Computed values

Si7C in I-42m, at p = 2.5 GPa / HSE06 hybrid DFT / computed Eg^dir 0.965 eV
In4N2PAs in R3m / HSE06 hybrid DFT / computed band gap Eg 0.0 eV